DFT results

| compound | symmetry | functional | result | experiment |
|---|---|---|---|---|
| Ca2BeSi2O7 | P-421m | DFT-r2SCAN | m*_DOS,e 0.52 m_e; smallest principal value of the conduction-band effective mass tensor 0.50 m_e; maximum directional electron effective mass 0.58 m_e; energy separation to the next conduction band at the CBM 1.42 eV; hole density-of-states effective mass 11.84 m_e; lowest hole effective mass in any crystal direction 2.98 m_e | - |
| AlS (aluminum monosulfide) | #194 | r2SCAN+rVV10 | m*_DOS,e 1.22 m_e; smallest principal value of the conduction-band effective mass tensor 0.51 m_e; maximum directional electron effective mass 0.62 m_e; energy separation to the next conduction band at the CBM 0.46 eV; hole density-of-states effective mass 3.16 m_e; lowest hole effective mass in any crystal direction 0.28 m_e | - |
| AgI (silver iodide) | #7 | r2SCAN+D4 | m*_DOS,e 0.25 m_e; smallest vertical gap to the next band up among states near the conduction band edge 1.17 eV; smallest principal value of the conduction-band effective mass tensor 0.22 m_e; maximum directional electron effective mass 0.29 m_e; energy separation to the next conduction band at the CBM 1.31 eV; hole density-of-states effective mass 1.41 m_e | AgI (phase not stated): electron mass = 0.53 m_e (weighted average over directions) |
| CdZr(BO3)2 | R-3 | DFT-r2SCAN | m*_DOS,e 0.81 m_e; smallest principal value of the conduction-band effective mass tensor 0.86 m_e; maximum directional electron effective mass 0.87 m_e; energy separation to the next conduction band at the CBM 0.61 eV; hole density-of-states effective mass 3.03 m_e; lowest hole effective mass in any crystal direction 1.10 m_e | - |
| ordered W0.5Mo0.5Te2 | #187 | DFT-r2SCAN | m*_DOS,e 1.65 m_e; smallest principal value of the conduction-band effective mass tensor 0.50 m_e; maximum directional electron effective mass 0.51 m_e; energy separation to the next conduction band at the CBM 0.74 eV; hole density-of-states effective mass 1.23 m_e; lowest hole effective mass in any crystal direction 0.61 m_e | - |
| AlPS4 | P-42c | DFT-r2SCAN | m*_DOS,e 1.12 m_e; lightest-direction m_e* (r2SCAN) 0.78 m_e; maximum directional electron effective mass 1.44 m_e; energy separation to the next conduction band at the CBM 0.71 eV; hole density-of-states effective mass 1.35 m_e; lowest hole effective mass in any crystal direction 1.09 m_e | - |
| Cs2NiO2 | #139 | r2SCAN+rVV10 | m*_DOS,e 18.86 m_e; smallest principal value of the conduction-band effective mass tensor 31.79 m_e; energy separation to the next conduction band at the CBM 0.07 eV; hole density-of-states effective mass 9.22 m_e; lowest hole effective mass in any crystal direction 4.44 m_e; VB1–VB2 splitting at the VBM 0.08 eV | - |
| wurtzite-derived orthorhombic zinc tin nitride | #33 | r2SCAN+rVV10 | m*_DOS,e 0.07 m_e; smallest principal value of the conduction-band effective mass tensor 0.08 m_e; maximum directional electron effective mass 0.08 m_e; energy separation to the next conduction band at the CBM 2.76 eV; hole density-of-states effective mass 1.59 m_e; lowest hole effective mass in any crystal direction 0.87 m_e | - |
| Ca2HfO4 | #55 | DFT-r2SCAN | m*_DOS,e 0.76 m_e; smallest principal value of the conduction-band effective mass tensor 0.46 m_e; maximum directional electron effective mass 1.23 m_e; energy separation to the next conduction band at the CBM 0.50 eV; hole density-of-states effective mass 3.42 m_e; lowest hole effective mass in any crystal direction 1.96 m_e | - |
| InTe (indium monotelluride) | #12 | r2SCAN+rVV10 | m*_DOS,e 0.26 m_e; smallest principal value of the conduction-band effective mass tensor 0.23 m_e; maximum directional electron effective mass 0.37 m_e; energy separation to the next conduction band at the CBM 0.82 eV; hole density-of-states effective mass 1.46 m_e; lowest hole effective mass in any crystal direction 0.66 m_e | InTe (tetragonal, I4/mcm): electron mass = 0.09 m_e, hole mass = 0.26 m_e |
| AuCl4Cu | #15 | DFT-r2SCAN | m*_DOS,e 1.35 m_e; lightest-direction m_e* (r2SCAN) 0.72 m_e; maximum directional electron effective mass 2.24 m_e; energy separation to the next conduction band at the CBM 0.59 eV; hole density-of-states effective mass 18.56 m_e; lowest hole effective mass in any crystal direction 9.88 m_e | - |
| C5H4 | C2/m | r2SCAN+rVV10 | m*_DOS,e 0.90 m_e; smallest principal value of the conduction-band effective mass tensor 0.36 m_e; maximum directional electron effective mass 1.88 m_e; energy separation to the next conduction band at the CBM 1.97 eV; hole density-of-states effective mass 1.25 m_e; lowest hole effective mass in any crystal direction 0.23 m_e | - |
| As3KMn4 | #123 | r2SCAN+rVV10 | m*_DOS,e 6.85 m_e; smallest principal value of the conduction-band effective mass tensor 1.81 m_e; maximum directional electron effective mass 5.77 m_e; energy separation to the next conduction band at the CBM 0.43 eV; hole density-of-states effective mass 2.93 m_e; lowest hole effective mass in any crystal direction 0.55 m_e | - |
| InKTe2 | #119 | r2SCAN+rVV10 | m*_DOS,e 0.17 m_e; smallest principal value of the conduction-band effective mass tensor 0.14 m_e; maximum directional electron effective mass 0.20 m_e; energy separation to the next conduction band at the CBM 1.48 eV; hole density-of-states effective mass 3.71 m_e; lowest hole effective mass in any crystal direction 0.56 m_e | - |
| BaHfSe3 | Pnma | r2SCAN+rVV10 | m*_DOS,e 0.50 m_e; smallest principal value of the conduction-band effective mass tensor 0.23 m_e; maximum directional electron effective mass 0.53 m_e; energy separation to the next conduction band at the CBM 0.07 eV; hole density-of-states effective mass 0.89 m_e; lowest hole effective mass in any crystal direction 0.61 m_e | - |
| GaLaN2 | #122 | DFT-r2SCAN | m*_DOS,e 1.81 m_e; smallest principal value of the conduction-band effective mass tensor 0.56 m_e; maximum directional electron effective mass 1.02 m_e; energy separation to the next conduction band at the CBM 1.10 eV; hole density-of-states effective mass 3.37 m_e; lowest hole effective mass in any crystal direction 0.80 m_e | - |
| cubic perovskite thallium manganese fluoride | - | DFT-r2SCAN | m*_DOS,e 1.13 m_e; smallest principal value of the conduction-band effective mass tensor 0.49 m_e; maximum directional electron effective mass 0.49 m_e; energy separation to the next conduction band at the CBM 1.39 eV; hole density-of-states effective mass 32.93 m_e; lowest hole effective mass in any crystal direction 9.19 m_e | - |
| InCrO3 | R3c | r2SCAN+U+rVV10 | m*_DOS,e 0.25 m_e; smallest vertical gap to the next band up among states near the conduction band edge 0.46 eV; smallest principal value of the conduction-band effective mass tensor 0.39 m_e; maximum directional electron effective mass 0.42 m_e; energy separation to the next conduction band at the CBM 0.57 eV; hole density-of-states effective mass 5.50 m_e | - |
| hexagonal GST124 | - | r2SCAN+rVV10 | m*_DOS,e 0.97 m_e; smallest principal value of the conduction-band effective mass tensor 0.11 m_e; maximum directional electron effective mass 0.42 m_e; energy separation to the next conduction band at the CBM 0.12 eV; hole density-of-states effective mass 0.12 m_e; lowest hole effective mass in any crystal direction 0.07 m_e | - |
| I4PbSn | #25 | DFT-r2SCAN | m*_DOS,e 0.81 m_e; smallest principal value of the conduction-band effective mass tensor 0.09 m_e; maximum directional electron effective mass 8.14 m_e; energy separation to the next conduction band at the CBM 0.30 eV; hole density-of-states effective mass 0.99 m_e; lowest hole effective mass in any crystal direction 0.36 m_e | - |
| BiIrTe | #146 | DFT-r2SCAN | m*_DOS,e 2.17 m_e; lightest-direction m_e* (r2SCAN) 0.65 m_e; m_e* (r2SCAN, heaviest direction) 0.89 m_e; energy separation to the next conduction band at the CBM 0.22 eV; hole density-of-states effective mass 1.69 m_e; lowest hole effective mass in any crystal direction 0.31 m_e | - |
| high-pressure δ-vanadium pentoxide | - | DFT-r2SCAN | m*_DOS,e 3.60 m_e; smallest principal value of the conduction-band effective mass tensor 0.64 m_e; maximum directional electron effective mass 11.09 m_e; energy separation to the next conduction band at the CBM 0.41 eV; hole density-of-states effective mass 3.45 m_e; lowest hole effective mass in any crystal direction 1.72 m_e | - |
| I6PbTh | #163 | r2SCAN+rVV10 | m*_DOS,e 2.12 m_e; smallest principal value of the conduction-band effective mass tensor 0.71 m_e; maximum directional electron effective mass 1.18 m_e; energy separation to the next conduction band at the CBM 0.21 eV; hole density-of-states effective mass 0.60 m_e; lowest hole effective mass in any crystal direction 0.58 m_e | - |
| Ag3CuBr4 | Pm-3m | r2SCAN+rVV10 | m*_DOS,e 0.23 m_e; smallest principal value of the conduction-band effective mass tensor 0.24 m_e; maximum directional electron effective mass 0.24 m_e; energy separation to the next conduction band at the CBM 0.58 eV; hole density-of-states effective mass 3.74 m_e; lowest hole effective mass in any crystal direction 1.18 m_e | - |
| Sb3AsO2S4 | P-1 | r2SCAN+D4 | m*_DOS,e 1.06 m_e; smallest vertical gap to the next band up among states near the conduction band edge 0.67 eV; smallest principal value of the conduction-band effective mass tensor 0.21 m_e; maximum directional electron effective mass 6.86 m_e; energy separation to the next conduction band at the CBM 0.74 eV; hole density-of-states effective mass 2.21 m_e | - |
| AgBr6K2P | #148 | r2SCAN+rVV10 | m*_DOS,e 0.81 m_e; smallest principal value of the conduction-band effective mass tensor 0.34 m_e; maximum directional electron effective mass 0.40 m_e; energy separation to the next conduction band at the CBM 2.01 eV; hole density-of-states effective mass 1.10 m_e; lowest hole effective mass in any crystal direction 0.40 m_e | - |
| AsH7Si7 | #6 | r2SCAN+rVV10 | m*_DOS,e 0.51 m_e; smallest principal value of the conduction-band effective mass tensor 0.14 m_e; maximum directional electron effective mass 1.34 m_e; energy separation to the next conduction band at the CBM 1.06 eV; hole density-of-states effective mass 1.84 m_e; lowest hole effective mass in any crystal direction 0.17 m_e | - |
| ordered Ge0.5Si0.5 | #186 | r2SCAN+rVV10 | m*_DOS,e 1.97 m_e; smallest principal value of the conduction-band effective mass tensor 0.23 m_e; maximum directional electron effective mass 0.68 m_e; energy separation to the next conduction band at the CBM 0.32 eV; hole density-of-states effective mass 0.65 m_e; lowest hole effective mass in any crystal direction 0.36 m_e | - |
| Li6BAs3 | R-3c | r2SCAN+D4 | m*_DOS,e 0.67 m_e; smallest vertical gap to the next band up among states near the conduction band edge 0.00 eV; smallest principal value of the conduction-band effective mass tensor 0.38 m_e; maximum directional electron effective mass 0.47 m_e; energy separation to the next conduction band at the CBM 0.18 eV; hole density-of-states effective mass 3.77 m_e | - |
| In2S3 | P-3m1 | DFT-r2SCAN | m*_DOS,e 0.20 m_e; smallest principal value of the conduction-band effective mass tensor 0.21 m_e; maximum directional electron effective mass 0.21 m_e; energy separation to the next conduction band at the CBM 0.87 eV; density-of-states mass m_d* for holes calculated with r2SCAN 7.28 m_e; lowest hole effective mass in any crystal direction 1.73 m_e | - |
| As4CaMn5 | #164 | DFT-r2SCAN | m*_DOS,e 2.95 m_e; smallest principal value of the conduction-band effective mass tensor 0.80 m_e; maximum directional electron effective mass 1.02 m_e; energy separation to the next conduction band at the CBM 0.22 eV; hole density-of-states effective mass 0.76 m_e; lowest hole effective mass in any crystal direction 0.22 m_e | - |
| AgBrOPb | #129 | r2SCAN+rVV10 | m*_DOS,e 0.28 m_e; smallest principal value of the conduction-band effective mass tensor 0.28 m_e; maximum directional electron effective mass 0.32 m_e; energy separation to the next conduction band at the CBM 1.04 eV; hole density-of-states effective mass 3.40 m_e; lowest hole effective mass in any crystal direction 0.64 m_e | - |